Calculated properties

1. ordered Al₁.₅Ga₀.₅S₃ (Cm, #8): SevenNet-0 (machine-learned potential) isotropic aggregate VS 2.596 km s⁻¹, elastic Debye temperature θD 294.1 K